Calculated properties

- TaScSr₂O₆ (P4/mmm, No. 123): PET-OMAD-S (machine-learned potential) (remark: without LO-TO splitting) top optical phonon 786 cm⁻¹
- CaCd2Sb2 (P-3m1): PET-OMAD-S (machine-learned potential) (remark: without LO-TO splitting) top optical phonon 166 cm⁻¹
- NbHfO₄ (P4/mmm, No. 123): MACE-MPA-0 (machine-learned potential) (remark: without LO-TO splitting) top optical phonon 625 cm⁻¹
- AlInPAs (R3m, No. 160): PET-OMat-S (machine-learned potential) (remark: without LO-TO splitting) top optical phonon 362 cm⁻¹
- rutile tungsten(IV) oxide: DFT (r2SCAN) (remark: without LO-TO splitting) top optical phonon 732 cm⁻¹
- Y₂Ba₃S₆ (I4/mmm, No. 139): DFT-PBEsol (remark: without LO-TO splitting) top optical phonon 371 cm⁻¹
- ZnMgF₄ (Cmmm, No. 65), under uniaxial strain of -0.8% in the [010] direction: PET-MAD-S 1.6 (machine-learned potential) (remark: without LO-TO splitting) top optical phonon 527 cm⁻¹
- MgZnO2 (P3m1), +2% biaxial strain in the (0001) plane: DFT-PBEsol (remark: without LO-TO splitting) top optical phonon 518 cm⁻¹
- WO3 (Pm-3m), +1.5% biaxial strain in the (001) plane, other dimensions held: DFT-PBEsol (remark: without LO-TO splitting) top optical phonon 561 cm⁻¹
- SnSiO4 (I-4): PET-MAD-S 1.6 (machine-learned potential) (remark: without LO-TO splitting) top optical phonon 983 cm⁻¹
- CdCl2-type nickelous chloride (R3̄m, No. 166), under biaxial strain of -3% in the (0001) plane, other dimensions fixed: PBE+D3(BJ) (remark: without LO-TO splitting) top optical phonon 272 cm⁻¹
- TaInS₂Se₂ (Pm, No. 6), under biaxial strain of +1% in the (100) plane, other dimensions fixed: PET-MAD-S 1.6+D3(BJ) (machine-learned potential) (remark: without LO-TO splitting) top optical phonon 335 cm⁻¹